{"formula": "Ti6GeN", "sg": "R-3m", "xc": "r2SCAN meta-GGA", "intensity reflection coefficient at 450 nm [%]": 54, "intensity reflection coefficient at 550 nm [%]": 61, "intensity reflection coefficient at 633 nm [%]": 56, "intensity reflection coefficient at 650 nm [%]": 55}
{"formula": "orthorhombic Hf5Rh6Au", "sg": "Immm", "xc": "r2SCAN meta-GGA", "intensity reflection coefficient at 450 nm [%]": 42, "intensity reflection coefficient at 550 nm [%]": 41, "intensity reflection coefficient at 633 nm [%]": 46, "intensity reflection coefficient at 650 nm [%]": 47}
{"formula": "hexagonal V3S4", "sg": "P63/m", "xc": "r2SCAN meta-GGA", "intensity reflection coefficient at 450 nm [%]": 31, "intensity reflection coefficient at 550 nm [%]": 31, "intensity reflection coefficient at 633 nm [%]": 32, "intensity reflection coefficient at 650 nm [%]": 33}
{"formula": "trigonal Mg6RhPt2", "sg": "P-3m1", "xc": "r2SCAN meta-GGA", "intensity reflection coefficient at 450 nm [%]": 56, "intensity reflection coefficient at 550 nm [%]": 56, "intensity reflection coefficient at 633 nm [%]": 61, "intensity reflection coefficient at 650 nm [%]": 62}
{"formula": "tetragonal Sc2BiO", "sg": "P4/nmm", "xc": "r2SCAN meta-GGA", "intensity reflection coefficient at 450 nm [%]": 41, "intensity reflection coefficient at 550 nm [%]": 38, "intensity reflection coefficient at 633 nm [%]": 36, "intensity reflection coefficient at 650 nm [%]": 36}
{"formula": "monoclinic Zr4CuSi4", "sg": "C2/m", "xc": "r2SCAN meta-GGA", "intensity reflection coefficient at 450 nm [%]": 46, "intensity reflection coefficient at 550 nm [%]": 50, "intensity reflection coefficient at 633 nm [%]": 50, "intensity reflection coefficient at 650 nm [%]": 51}
{"formula": "hexagonal La3Rh2PdSn3", "sg": "P-62m", "xc": "r2SCAN meta-GGA", "intensity reflection coefficient at 450 nm [%]": 49, "intensity reflection coefficient at 550 nm [%]": 50, "intensity reflection coefficient at 633 nm [%]": 54, "intensity reflection coefficient at 650 nm [%]": 54}
{"formula": "tetragonal La2Pd3ZnGe4", "sg": "P-4m2", "xc": "r2SCAN meta-GGA", "intensity reflection coefficient at 450 nm [%]": 45, "intensity reflection coefficient at 550 nm [%]": 48, "intensity reflection coefficient at 633 nm [%]": 46, "intensity reflection coefficient at 650 nm [%]": 46}
{"formula": "hexagonal Sc3ZnAl3Ge2", "sg": "P-62m", "xc": "r2SCAN meta-GGA", "intensity reflection coefficient at 450 nm [%]": 53, "intensity reflection coefficient at 550 nm [%]": 58, "intensity reflection coefficient at 633 nm [%]": 55, "intensity reflection coefficient at 650 nm [%]": 54}
{"formula": "monoclinic BaSn3Ge", "sg": "Cm", "xc": "r2SCAN meta-GGA", "intensity reflection coefficient at 450 nm [%]": 59, "intensity reflection coefficient at 550 nm [%]": 60, "intensity reflection coefficient at 633 nm [%]": 63, "intensity reflection coefficient at 650 nm [%]": 64}
{"formula": "Ta7Nb", "sg": "I4/mmm", "xc": "r2SCAN meta-GGA", "intensity reflection coefficient at 450 nm [%]": 43, "intensity reflection coefficient at 550 nm [%]": 36, "intensity reflection coefficient at 633 nm [%]": 53, "intensity reflection coefficient at 650 nm [%]": 59}
{"formula": "orthorhombic TiNb2Ge", "sg": "Cmcm", "xc": "r2SCAN meta-GGA", "intensity reflection coefficient at 450 nm [%]": 51, "intensity reflection coefficient at 550 nm [%]": 55, "intensity reflection coefficient at 633 nm [%]": 59, "intensity reflection coefficient at 650 nm [%]": 60}
{"formula": "hexagonal IrSb", "sg": "P63/mmc", "xc": "r2SCAN meta-GGA", "intensity reflection coefficient at 450 nm [%]": 44, "intensity reflection coefficient at 550 nm [%]": 50, "intensity reflection coefficient at 633 nm [%]": 54, "intensity reflection coefficient at 650 nm [%]": 56}
{"formula": "orthorhombic Ba2Au3Bi", "sg": "Fmmm", "xc": "r2SCAN meta-GGA", "intensity reflection coefficient at 450 nm [%]": 39, "intensity reflection coefficient at 550 nm [%]": 39, "intensity reflection coefficient at 633 nm [%]": 46, "intensity reflection coefficient at 650 nm [%]": 49}
{"formula": "tetragonal LaSc2Ag", "sg": "P4/mmm", "xc": "r2SCAN meta-GGA", "intensity reflection coefficient at 450 nm [%]": 61, "intensity reflection coefficient at 550 nm [%]": 61, "intensity reflection coefficient at 633 nm [%]": 55, "intensity reflection coefficient at 650 nm [%]": 55}
{"formula": "orthorhombic NiPtGa", "sg": "Pnma", "xc": "r2SCAN meta-GGA", "intensity reflection coefficient at 450 nm [%]": 47, "intensity reflection coefficient at 550 nm [%]": 57, "intensity reflection coefficient at 633 nm [%]": 60, "intensity reflection coefficient at 650 nm [%]": 61}
{"formula": "Y6PtZn5", "sg": "Cmmm", "xc": "r2SCAN meta-GGA", "intensity reflection coefficient at 450 nm [%]": 45, "intensity reflection coefficient at 550 nm [%]": 48, "intensity reflection coefficient at 633 nm [%]": 49, "intensity reflection coefficient at 650 nm [%]": 49}
{"formula": "orthorhombic Ni6AlB2", "sg": "Immm", "xc": "r2SCAN meta-GGA", "intensity reflection coefficient at 450 nm [%]": 54, "intensity reflection coefficient at 550 nm [%]": 61, "intensity reflection coefficient at 633 nm [%]": 60, "intensity reflection coefficient at 650 nm [%]": 60}
{"formula": "orthorhombic ScMoB4", "sg": "Immm", "xc": "r2SCAN meta-GGA", "intensity reflection coefficient at 450 nm [%]": 46, "intensity reflection coefficient at 550 nm [%]": 52, "intensity reflection coefficient at 633 nm [%]": 51, "intensity reflection coefficient at 650 nm [%]": 51}
{"formula": "tetragonal Ca2Cu3ZnGe4", "sg": "P-4m2", "xc": "r2SCAN meta-GGA", "intensity reflection coefficient at 450 nm [%]": 40, "intensity reflection coefficient at 550 nm [%]": 40, "intensity reflection coefficient at 633 nm [%]": 54, "intensity reflection coefficient at 650 nm [%]": 55}
{"formula": "tetragonal YSc2Sn", "sg": "P4/mmm", "xc": "r2SCAN meta-GGA", "intensity reflection coefficient at 450 nm [%]": 43, "intensity reflection coefficient at 550 nm [%]": 46, "intensity reflection coefficient at 633 nm [%]": 45, "intensity reflection coefficient at 650 nm [%]": 44}
{"formula": "tetragonal MoCrRh6", "sg": "P4/mmm", "xc": "r2SCAN meta-GGA", "intensity reflection coefficient at 450 nm [%]": 72, "intensity reflection coefficient at 550 nm [%]": 71, "intensity reflection coefficient at 633 nm [%]": 73, "intensity reflection coefficient at 650 nm [%]": 73}
{"formula": "Nb2PtGa", "sg": "Pmmm", "xc": "r2SCAN meta-GGA", "intensity reflection coefficient at 450 nm [%]": 56, "intensity reflection coefficient at 550 nm [%]": 56, "intensity reflection coefficient at 633 nm [%]": 55, "intensity reflection coefficient at 650 nm [%]": 55}
{"formula": "tetragonal Mn2Ge", "sg": "I4/mmm", "xc": "r2SCAN meta-GGA", "intensity reflection coefficient at 450 nm [%]": 49, "intensity reflection coefficient at 550 nm [%]": 53, "intensity reflection coefficient at 633 nm [%]": 56, "intensity reflection coefficient at 650 nm [%]": 56}